Computed values

## wurtzite Al0.67Sc0.33N with Y on 12.5% of the cation sites, stress-free, one quasi-random Al26Sc16Y6N48 cell, lowest unconstrained path found for polarization reversal in 48 formula units
DFT-LDA results
remark: not checked against measurements
switching barrier: 44.5 meV per formula unit

## polar Pca2₁ HfO2 with cation-site Ta and anion-site N fractions of 12.5% and 6.25% respectively, zero stress, one Hf28Ta4O60N4 SQS supercell, best unconstrained minimum-energy path found for switching 32 f.u.
HSE06 on r2SCAN+rVV10 geometries results
remark: not checked against measurements
switching barrier: 69.2 meV per formula unit

## polar o-phase of ZrO2 (Pca2₁), stress-free, lowest unconstrained path found for polarization reversal in 32 formula units
HSE06 on r2SCAN+rVV10 geometries results
remark: not checked against measurements; its saddle is one of uniform reversal
switching barrier: 40.9 meV per formula unit

## polar orthorhombic (Pca21) HfO2 with uncompensated vacancies on 1.56% of the O sites, (001) film at -2% biaxial strain, Hf32O63 cell, uniform polarization reversal with the polar and spacer layers swapping roles
DFT-LDA results
remark: not checked against measurements
switching barrier: 77.6 meV per formula unit
energy of the reversed state relative to the start, with the dopants left in place: 5.3 meV per formula unit
spontaneous polarization (half the charge switched along c): 62.7 μC/cm²

## Pca2₁ Hf0.25Zr0.75O2 with an uncompensated oxygen-vacancy concentration of 1.56% of the O sublattice, zero stress, one Zr24Hf8O63 SQS supercell, best unconstrained minimum-energy path found for switching 32 f.u.
r2SCAN+rVV10 results
remark: not checked against measurements; a path that begins at a vacancy wasn't tried
switching barrier: 49.3 meV per formula unit

## wz-AlN with a cation-site Cr concentration of 8.33%, zero stress, one Al44Cr4N48 SQS supercell, best unconstrained minimum-energy path found for switching 48 f.u.
r2SCAN+rVV10 results
remark: not checked against measurements
switching barrier: 91.8 meV per formula unit

## polar Pca2₁ HfO2 containing Ca on 3.12% of cation sites together with compensating O-site vacancies on 1.56% of O sites, (001) epitaxial film, biaxial strain of 0%, alloy modelled by one Hf31CaO63 SQS, spatially uniform switching by oxygen transit through the metal planes, via Pbcm
r2SCAN meta-GGA results
remark: not checked against measurements
switching barrier: 180.2 meV per formula unit
energy of the reversed state relative to the start, with the dopants left in place: -0.1 meV per formula unit
spontaneous polarization (half the charge switched along c): 67.6 μC/cm²

## polar orthorhombic (Pca21) ZrO2 with Si on 6.25% of the cation sites, stress-free boundary conditions, one quasirandom Zr30Si2O64 simulation cell, whole-cell polarization switching that swaps polar and spacer layers
GGA-PBEsol results
remark: not checked against measurements
switching barrier: 15.9 meV per formula unit
energy of the reversed state relative to the start, with the dopants left in place: 0.0 meV per formula unit
spontaneous polarization (half the charge switched along c): 41.2 μC/cm²

## wurtzite GaN with B on 8.33% of the cation sites, stress-free, one quasi-random Ga44B4N48 cell, uniform polarization reversal through the layered hexagonal structure
r2SCAN+rVV10 results
remark: not checked against measurements
switching barrier: 437.5 meV per formula unit
energy of the reversed state relative to the start, with the dopants left in place: -0.1 meV per formula unit

## polar Pca2₁ HfO2 containing Sr on 3.12% of cation sites together with compensating O-site vacancies on 1.56% of O sites, (111) film, +3% biaxial strain, one Hf31SrO63 SQS, lowest-barrier unconstrained switching path found, 32 f.u.
r2SCAN meta-GGA results
remark: not checked against measurements; the path passes a structure below both polar states
switching barrier: 19.0 meV per formula unit

## polar orthorhombic Hf0.5Zr0.5O2 (space group Pca2_1) with 12.5% of the cations replaced by In and 12.5% by Nb, zero stress, one Hf12Zr12In4Nb4O64 SQS supercell, best unconstrained minimum-energy path found for switching 32 f.u.
HSE06 on r2SCAN+rVV10 geometries results
remark: not checked against measurements
switching barrier: 34.5 meV per formula unit

## wz-Al0.67Sc0.33N with a cation-site In concentration of 12.5%, zero stress, one Al26Sc16In6N48 SQS supercell, best unconstrained minimum-energy path found for switching 48 f.u.
HSE06 on r2SCAN+rVV10 geometries results
remark: not checked against measurements
switching barrier: 74.3 meV per formula unit

## polar orthorhombic Hf0.5Zr0.5O2 whose cation sites are 6.25% La and 3.12% Si, with 1.56% of the O sites vacant to compensate, fully relaxed, one Zr15Hf14La2SiO63 SQS, uniform shift-across (SA) switching path through Pbcm, O passing through the cation planes
GGA-PBEsol results
remark: not checked against measurements; includes an atom's hop to another site
switching barrier: 130.9 meV per formula unit
energy of the reversed state relative to the start, with the dopants left in place: 3.6 meV per formula unit
spontaneous polarization (half the charge switched along c): 71.2 μC/cm²

## polar orthorhombic (Pca21) Hf0.5Zr0.5O2 with Ti on 6.25% of the cation sites, (111) film, +1% biaxial strain, one Hf15Zr15Ti2O64 SQS, lowest-barrier unconstrained switching path found, 32 f.u.
HSE06 on r2SCAN+rVV10 geometries results
remark: not checked against measurements
switching barrier: 44.4 meV per formula unit

## wz-GaN with a cation-site B concentration of 4.17%, (0001)-oriented film at +2% epitaxial strain, biaxial, one Ga46B2N48 special quasirandom structure, uniform switching through the hexagonal layered (h-BN-type) phase
DFT-LDA results
remark: not checked against measurements
switching barrier: 460.7 meV per formula unit
energy of the reversed state relative to the start, with the dopants left in place: 0.0 meV per formula unit

## wurtzite GaN, (0001) film at -2% biaxial strain, uniform polarization reversal through the layered hexagonal structure
GGA-PBEsol results
remark: not checked against measurements
switching barrier: 672.4 meV per formula unit

## polar orthorhombic ZrO2 whose cation sites are 3.12% La and 3.12% Gd, with 1.56% of the O sites vacant to compensate, zero stress, one Zr30LaGdO63 SQS supercell, coherent switching path through the t-phase
GGA-PBEsol results
remark: not checked against measurements
switching barrier: 34.7 meV per formula unit
energy of the reversed state relative to the start, with the dopants left in place: 24.2 meV per formula unit
spontaneous polarization (half the charge switched along c): 47.9 μC/cm²

## polar o-phase of HfO2 (Pca2₁), (101) thin film, +1% biaxial misfit strain, collective polarization reversal with O²⁻ moving across the cation layers, via space group Pbcm
r2SCAN meta-GGA results
remark: not checked against measurements
switching barrier: 199.6 meV per formula unit
spontaneous polarization (half the charge switched along c): 70.4 μC/cm²

## polar Pca2₁ Hf0.5Zr0.5O2 containing Al on 6.25% of cation sites together with compensating O-site vacancies on 1.56% of O sites, (111) epitaxial film, biaxial strain of 0%, alloy modelled by one Hf15Zr15Al2O63 SQS, spatially uniform switching by oxygen transit through the metal planes, via Pbcm
r2SCAN+rVV10 results
remark: not checked against measurements
switching barrier: 144.8 meV per formula unit
energy of the reversed state relative to the start, with the dopants left in place: 12.6 meV per formula unit
spontaneous polarization (half the charge switched along c): 72.8 μC/cm²
spontaneous polarization (normal to the film): 42.5 μC/cm²

## Zn-W co-doped wurtzite AlN with 6.25% Zn and 2.08% W on the cation sites, zero stress, one Al44Zn3WN48 SQS supercell, best unconstrained minimum-energy path found for switching 48 f.u.
r2SCAN meta-GGA results
remark: not checked against measurements
switching barrier: 73.5 meV per formula unit

## polar orthorhombic (Pca21) Hf0.5Zr0.5O2 with Ce on 6.25% of the cation sites, biaxially strained (+1%) (111) film, single Hf15Zr15Ce2O64 SQS, coherent polarization reversal by exchange of the polar and nonpolar spacer layers
r2SCAN meta-GGA results
remark: not checked against measurements; another path to the same state is lower
switching barrier: 54.8 meV per formula unit

## polar Pca2₁ HfO2 containing Er on 6.25% of cation sites together with compensating O-site vacancies on 1.56% of O sites, zero stress, one Hf30Er2O63 SQS supercell, coherent switching path through the t-phase
r2SCAN meta-GGA results
remark: not checked against measurements; the tetragonal structure is distorted
switching barrier: 65.9 meV per formula unit
energy of the reversed state relative to the start, with the dopants left in place: 15.5 meV per formula unit
spontaneous polarization (half the charge switched along c): 47.7 μC/cm²

## polar orthorhombic Hf0.5Zr0.5O2 (space group Pca2_1) with 12.5% of the cations replaced by Lu and 12.5% by Nb, stress-free boundary conditions, one quasirandom Hf12Zr12Lu4Nb4O64 simulation cell, whole-cell polarization switching that swaps polar and spacer layers
r2SCAN meta-GGA results
remark: not checked against measurements; another path to the same state is lower
switching barrier: 48.8 meV per formula unit

## hexagonal wurtzite GaN containing scandium on 50% of cation sites, arranged as whole columns along [0001], stress-free Ga24Sc24N48 supercell, lowest-barrier unconstrained polarization reversal pathway found in 48 f.u.
HSE06 on r2SCAN+rVV10 geometries results
remark: not checked against measurements
switching barrier: 69.0 meV per formula unit